formula  symmetry  case  theory  remark  result
HF-induced splitting of the Si–N bond in a water-solvated silicon nitride cluster (Si(NH₂)₃-NH₂)  -  A-type (associative) path, +1 explicit H2O, 1 M etchant  PBE0-D3(BJ)/SMD//B3LYP-D4  this method missed its lab check  reactant-complex free energy at 25 °C, referenced to the free reactants -5.8 kJ mol⁻¹; ΔG‡(TS1) vs. separated reactants (Si–F formation, 25 °C) 17.2 kJ mol⁻¹; G(first intermediate, adduct) − G(separated reactants) at 25 °C -48.8 kJ mol⁻¹; Gibbs free energy change from the separated reactants to the second intermediate, an adduct, at 25 °C -48.5 kJ mol⁻¹; Gibbs free energy change ΔG on going from the separated reactants to the second TS (Si–N scission) at 25 °C -30.2 kJ mol⁻¹; free energy of the product complex with respect to the isolated reactants at 25 °C -89.0 kJ mol⁻¹
amorphous In-Ga-O with In:Ga = 2:1  -  In atom (bonded to 6 O at 2.05 to 2.52 Å), no defects, quench #8  HSE06 on r²SCAN geometries  such values missed their lab check, which had only other elements; a learned potential made the glass  ¹¹⁵In quadrupolar coupling constant C_Q 356 MHz
adsorbed Cl atom on the Si-terminated (011) surface of PtSi (cell axes b < a < c) carrying 10.1 preadsorbed Si per nm²  -  slab area 1.58 × 10⁻¹⁴ cm² per cell  rev-vdW-DF2  this method missed its lab check on clean surfaces  surface binding energy of the adsorbate, E_b (negative if bound) -3.72 eV; adsorption energy difference from the bare surface (positive if weaker) 0.10 eV
a single P adatom on monolayer 1T-ZrS2  -  -  r²SCAN+rVV10  -  nearest-neighbor S distance at the saddle point of the minimum-barrier hop 2.07 Å; adatom height at the transition state of the easiest hop, relative to the clean surface's outermost atom 0.97 Å; QTAIM (Bader) charge at the saddle point of the lowest-barrier hop 0.13 e; size of the adatom's Hirshfeld spin moment at the activated state of the easiest hop 0.37 μ_B
fluorinated α-Al₂O₃(0001), 15.3 F nm⁻² in bridging sites  -  recoil ejection of F from the surface, kicked atom F, the highest in the slab, with 2 F-Al bonds to the surface, launched at 50° to the outward surface normal, azimuth random among open directions, cell area 1.37 nm², 0 K  r²SCAN molecular dynamics  not checked against measurements  minimum recoil kinetic energy needed to escape the surface 13.2 eV; ratio of the recoil energy threshold to the removal energy with atoms held fixed 1.68
amorphous In-Zn-O with In:Zn = 1:2  -  Zn atom (bonded to 4 O at 1.95 to 2.03 Å) (the higher in coupling of 2 such), no defects, quench #6  HSE06 on r²SCAN geometries  such values missed their lab check; a learned potential made the glass  ⁶⁷Zn quadrupole coupling C_Q (eQV_zz/h) 15.9 MHz
amorphous AlF3  -  reaction Al* + 3 F* + 2 CO(g) → Al vacancy + AlF3(CO)2(g) at a top Al atom (originally bonded to 5 F), 1.39 nm² cell  HSE06-D3(BJ)//r²SCAN+rVV10  not checked against measurements; one site of one small amorphous model  energy of the overall reaction per atom removed 2.86 eV
gaseous BCl2(NEt2)  -  name: dichloro(diethylamino)borane  binary-encounter-Bethe (BEB) theory on G0W0 levels//ωB97X-D3(BJ)  not checked against measurements  total electron ionization cross section at 10 eV 0.0399 Å²; total electron ionization cross section at 12 eV 0.416 Å²; total electron ionization cross section at 15 eV 2.54 Å²; total electron ionization cross section at 20 eV 7.64 Å²; total electron ionization cross section at 30 eV 15.0 Å²; total electron ionization cross section at 50 eV 21.0 Å²
the reaction Ru(hfac)2(CO)2* → Ru(hfac)(CO)2* + hfac* on Ru(0001) precovered with 0.6 hfac per nm²  -  1.59 nm² cell, hfac: hexafluoroacetylacetonate  harmonic transition-state theory on optB88-vdW//rev-vdW-DF2  the same calculation in rev-vdW-DF2 missed its lab check on clean surfaces' barriers; any barrier to entering the layer is left out; DFT didn't follow the whole path; may be too fast, as any rise to the separated fragments isn't counted  log10 of the unblocked reaction probability per gas-surface encounter at 300 °C (no blocking by the layer) 0.0
bare Rh(111)  -  ordered monolayer of the carboxylic acid C12H24O2 (R-COOH → RCOO* + ½ H2, R = undecyl), 4.6 molecules per nm², 2 per cell  BEEF-vdW on rev-vdW-DF2 geometries  this kind of calculation missed its lab check; such changes were mostly too negative  change in work function after coating (Δφ) -1.32 eV
gas-phase dissociative ionization e⁻ + LaPhCl2 → LaCl2 + Ph⁺ + 2 e⁻  -  -  ωB97M-V//ωB97X-D3(BJ)  not checked against measurements  thermochemical threshold E_th(0 K) 11.56 eV
α-cristobalite SiO₂(101) slab with single (Q3) silanols at a coverage of 4.9 nm⁻²  -  O atom (in Cl3HMoO2; bonded to O and Mo) of the adsorbed product of the step O-MoCl4* + H2O2 → O-MoCl3(OOH)* + HCl (earlier: MoCl5 binds at O-H and loses Cl as HCl), surface coverage 0.61 nm⁻²  r²SCAN ΔSCF on r²SCAN+rVV10 geometries  its lab check passed, but had no case like this; the product may have lower forms; less sure, as electrons probably drifted into a level that the hole pulls down  O 1s binding energy (referenced to the vacuum level of the adsorbate-free surface, calibrated to one measured line) 539.22 eV; O 1s core-level shift with respect to the substrate line 1.24 eV; relaxation contribution to the O 1s chemical shift with respect to the substrate peak -1.34 eV
reaction Ti(N(CH3)2)2Cl2* → Ti(N(CH3)2)Cl2* + N(CH3)2* on Al-terminated γ-TiAl(110) precovered with 7.3 Cl per nm²  -  slab area 1.37 × 10⁻¹⁴ cm² per cell  harmonic transition-state theory on RPBE//rev-vdW-DF2  the surface itself rearranges; the layer rearranges into a lower form than its reference; the layer has a lower arrangement that the search missed; counts from the reactant's rearranged layer; the top may be too high, as its layer is in a higher form than the reactant's; the search may have missed a lower arrangement of the layer; may include a further rebuilding of the surface; the layer is metastable; may be too fast, as any rise to the separated fragments isn't counted; the reactant is unbound in this method, so this means little  log10(k_f/s⁻¹) at 200 °C -20.8; log10(k_f/s⁻¹) at 300 °C -15.6; log10(k_f/s⁻¹) at 400 °C -11.9
a bilayer of α-In2Se3-type In2Te3 (fourfold side down) on α-In2Se3-type In2Te3 (fourfold side up) sliding from AcBbA BaAcB to AcBbA CbBaC stacking  -  sites lettered from the bottom, anions in capitals  optB86b-vdW  not checked against measurements; sensitive to the choice of valence shells  interlayer binding energy (in AcBbA CbBaC stacking) 19.11 meV/Å²
aluminum nitride  -  complex formed by a substitutional Y impurity at the Al site and the H interstitial, charge +1, Cs symmetry, local vibrational mode: the highest of 4, mainly a stretch of N-H  DFT (r2SCAN)  -  harmonic vibrational frequency 3349 cm⁻¹; harmonic frequency with the defect's H replaced by D 2444 cm⁻¹; harmonic wavenumber after ¹⁴N → ¹⁵N isotope substitution at an N site 1.02 Å from the defect H atom 3342 cm⁻¹
melt-quenched W₂N film of about 10 Å thickness between two fcc Rh(111) crystals  -  mean of 3 small samples, listed from the bottom up, close-packed rows parallel, the two leads aligned  DFT (r2SCAN)  this method missed its lab check; a learned potential made the glass; it has moments that may be an artifact  unrelaxed work of separation at the weakest rigid cut 3.73 J m⁻²; relaxed W_sep at the weakest rigid cut 3.55 J m⁻²
Bi-substituted InSb (F-43m, 3.12% Bi occupancy on the Sb site, 4.5×10²⁰ cm⁻³)  -  regular array of uncharged dopant atoms, r2SCAN+rVV10-optimized cell of the undoped host, spin-orbit effects omitted  LAK on r²SCAN geometries  not checked against measurements  cell volume times rms matrix element of the dopant potential between conduction states separated by 0.83 Å⁻¹ and lying 0.74 eV from the band edge 26 eV Å³
amorphous phase of In-Ga-Zn-O with 3:2:1 cation stoichiometry  -  O atom (bonded to 3 In; 3.71 Å from the defect) at an O vacancy (charge 0; the missing O was bonded to 2 In, 1 Ga and 1 Zn; nearest metals Zn at 1.5 Å, Ga at 1.7 Å, In at 2.2 Å, In at 2.7 Å and In at 3.2 Å)  HSE06 on r²SCAN geometries  such values missed their lab check; a learned potential made the glass  ¹⁷O quadrupolar coupling constant C_Q 5.32 MHz
the aqueous cleavage of the Ge-H bond of GeH2(GeH3)-H (a cluster model of germanium) by HF2⁻ with NH4⁺  -  3 further explicit waters, etchant at 1 mol/L, its parts already together, direct path with no adduct  r²SCAN-D4/SMD//B3LYP-D4  this method missed its lab check  reactant-complex free energy at 25 °C, referenced to the free reactants 22.3 kJ mol⁻¹; G(TS) − ΣG(isolated reactants) at 25 °C for Ge–F formation and Ge–H scission with H transfer 114.5 kJ mol⁻¹; free energy of the product complex with respect to the isolated reactants at 25 °C 18.1 kJ mol⁻¹
carbon  Fd3̄m  substitutional Mg, N↑ − N↓ equivalent to 3 μB at q = +1 and 2 μB at q = 0  r²SCAN + one-dimensional multiphonon theory with HSE06 coupling  the carrier changes its orbital on the way; other routes probably dominate; such values missed their lab check badly, and real capture can be far faster  hole capture cross section by direct multiphonon emission at 300 K for the defect in charge state 0 1.2e-19 cm²
Ga on Hf's site near the interface of amorphous HfO2 on amorphous InGaZnO4  -  0.6 Å into the amorphous HfO2 from interface 2, at a site bonded to 8 O  DFT (r2SCAN)  one site in one model; a metastable level in HSE06; the glass itself may hold the carrier; involves a charge at which the stack's own anions bond to each other; the same calculation in HSE06 missed its lab check  (+1/0) charge transition level above the a-InGaZnO₄ VBM 0.60 eV
vanadium mononitride  P6̄m2  Be solute, element-rich limits at μ_i = μ_i(pure element) or where a vacancy formation energy reaches zero, other compounds neglected  RPBE on r²SCAN geometries  the same calculation in r2SCAN missed its lab check; a structure wasn't relaxed in its final electronic state; this route is in doubt  equilibrium activation energy for diffusion by the V vacancy mechanism, relative to its most stable site (V-rich limit) 6.68 eV; activation energy for N-vacancy-mediated diffusion at equilibrium under V-rich conditions, referenced to the most stable site 4.68 eV; activation energy for V-vacancy-mediated diffusion at equilibrium under N-rich conditions, referenced to the most stable site 3.41 eV; equilibrium activation energy for diffusion by the N vacancy mechanism, relative to its most stable site (N-rich limit) 9.19 eV
bare Mo(110)  -  band of the symmetric C-H stretch of CH3 bonded to N (one mode per cell) at the reacting site after the step NMe2* → NMe* + CH3* (earlier: NMe2 is adsorbed alone), 1.1 nm² cell  rev-vdW-DF2  the product may have lower forms  average interatomic distance in the bonds that stretch 1.105 Å
β-gallia  -  complex formed by a substitutional Li impurity at the Ga site and a substitutional S impurity at the O site, lowest-energy configuration for each charge state  hybrid DFT (HSE06)  not checked against measurements  V_rel (q = +2, E_F = VBM) 13.0 Å^3; relaxation volume ΔV_rel of the +2 charge state, Fermi energy at the conduction band edge 27.8 Å^3; dΔE_f/dε for (001) in-plane biaxial strain (positive in tension), q = +2, ε_F = 0 at the VBM -35 meV/%; slope of defect formation energy vs. tensile strain, uniaxial stress along [100], charge +2, Fermi level at the valence band edge 80 meV/%
ordered Hf₀.₅Zr₀.₅O₂  Pc  complex formed by a substitutional La impurity at the Zr site and a substitutional W impurity at the Hf site, polar orthorhombic phase, Hf and Zr in alternate (001) planes, charge -1, spin 1, about C1 symmetry, nucleus: Zr with 7 O at 2.04 to 2.25 Å, 3.43 Å from the atom with the most spin  hybrid DFT (HSE06)  hardly checked against measurements for such a metal; the isotropic part is numerically unsure by about 3 MHz; the isotropic part lacks core polarization  ⁹¹Zr hyperfine interaction tensor eigenvalue closest to zero -5.34 MHz; ⁹¹Zr principal hyperfine coupling constant of intermediate magnitude -5.88 MHz; ⁹¹Zr hyperfine interaction tensor eigenvalue of greatest magnitude -6.57 MHz
bare MgO(100)  -  surface O atom (bonded to 5 Mg, and to Si of the adsorbate; 0.1 Å above the adsorbate-free surface's top heavy atom) beside intact adsorbed SiH2(NEt2)2, coverage 0.57 per nm²  r²SCAN on r²SCAN+rVV10 geometries  -  ground-state QTAIM charge of O -1.70 e; Bader charge on core-ionised O, counting the hole's positive charge -0.99 e
aqueous Si(OH)₃-F + H2O reaction (Si-F cleavage)  -  no extra explicit waters, [etchant] = 1 mol/L, by an associative mechanism  ωB97M-V/SMD//B3LYP-D4  this method missed its lab check; in ωB97M-V/SMD it lies below a neighboring minimum, so is no barrier from that side  ΔG‡(TS1) vs. separated reactants (Si–O formation, 25 °C) 34.1 kJ mol⁻¹
amorphous In-Ga-O with In:Ga = 1:2  -  In atom (bonded to 6 O at 2.08 to 2.25 Å), no defects, quench #7  HSE06 on r²SCAN geometries  such values missed their lab check, which had only other elements; a learned potential made the glass; the sign means little, as η is near 1  ¹¹⁵In quadrupolar coupling constant C_Q -244 MHz
hydroxylated m-HfO₂(1̄11) surface, 2.3 terminal OH groups and 2.3 bridging OH groups per nm²  -  ordered monolayer of the aminosilane C14H16F17NSi (O-H* + R-SiMe2(NMe2) → O-SiMe2R* + HNMe2, R = 1H,1H,2H,2H-perfluorodecyl), areal density 2.29 nm⁻², 1-molecule supercell  r²SCAN+rVV10 on rev-vdW-DF2 geometries  not checked against measurements  grafting energy per molecule from the vapour onto the ungrafted surface (favourable when negative) -1.82 eV
Al(CH3CH(CH2)CH3)3 adsorbed on Al-terminated RuAl(100) precovered with 1.9 acac per nm²  -  1.61 nm² cell, acac: acetylacetonate  RPBE//rev-vdW-DF2  the same calculation in rev-vdW-DF2 missed its lab check on clean surfaces; it binds differently on the clean surface  adsorption energy difference from the bare surface (positive if weaker) 1.68 eV
tantalum at the Σ3 (111) coherent twin boundary with a [11̄0] tilt axis in fcc iridium  -  replacing Ir, 5.21 solute atoms per nm²  DFT (r2SCAN)  -  shortest tantalum-iridium distance 2.72 Å; Bader charge on the tantalum solute 1.75 e; grain boundary expansion relative to the clean boundary, measured along the boundary normal 0.06 Å
aluminum antimonide  F4̄3m  Sb primary knock-on atom (PKA), PKA bonded to 4 Al, 144-atom supercell, T = 0 K, recoil about 3° off [100] and 52° from the direction to a bonded neighbor, impact parameter 2.0 Å with the Al atom 4.7 Å ahead  r²SCAN molecular dynamics  -  peak displacement of the struck atom (6.91 eV recoil) 1.94 Å; peak displacement of the struck atom (8.29 eV recoil) 2.31 Å; peak displacement of the struck atom (9.95 eV recoil) 3.05 Å; peak displacement of the struck atom (11.9 eV recoil) 3.61 Å; peak displacement of the struck atom (13.1 eV recoil) 5.04 Å; peak displacement of the struck atom (14.3 eV recoil) 6.33 Å